DFT (r2SCAN) gives a (110)-cut slab of SnRuSc2 (roughly 9 angstroms thick, using the ordered phase's crystallographic axes, outermost ruthenium atoms replaced by rhodium) a work function φ of 3.90 eV.
r2SCAN+rVV10 predicts that a neutral Bi-site vacancy (VBi) in Bi2AuY (space group P4/mmm, #123) (calculated in a cell of 32 atoms) has a D(E) averaged from about 0.4 eV below to about 0.4 eV above EF of 0.428 states/eV per atom.
DFT (r2SCAN) predicts that ordered OsAl0.5In0.5O4 (space group P-1, #2) has a D(E) averaged from about 0.4 eV below to about 0.4 eV above EF of 0.288 states/eV per atom, a spin polarization ratio near the Fermi energy of -3.55 %, a highest spin moment of any atom of 1.722 Bohr magnetons and a mixing enthalpy with respect to P21/c OsAlO4 and P21/c OsInO4 of 11.86 meV per atom.
DFT (r2SCAN) gives a substitutional Ba impurity at the Y site (BaY) in ScYSb2 (space group R-3m, #166) (1/7 substitution) a D(E) averaged from about 0.4 eV below to about 0.4 eV above EF of 0.173 states/eV per atom.
r2SCAN+D3(BJ) predicts that a neutral O interstitial in VAu (space group P4/nmm) (32-atom cell) has a D(E) averaged from about 0.4 eV below to about 0.4 eV above EF of 0.937 states/eV per atom.
r2SCAN+rVV10+SOC predicts that a neutral La-site vacancy (VLa) (site 3 of 5) in AlYLa14 (space group P4/mmm, #123) (relative to the pure elements, supercell of 32 atoms) has a formation enthalpy of 1.51 eV.
SevenNet-l3i5 (machine-learned potential) predicts that a neutral N vacancy (next to 3 Hf and 3 Nb) in HfNbN2 (space group P-6m2) (48-atom cell, from the pure elements) has a formation enthalpy of 2.81 eV.
DFT (r2SCAN) predicts that Ag substituting for Mg in MgC2 (space group P42/mnm) (1 in 16) has an energy of substitution of 3.82 eV.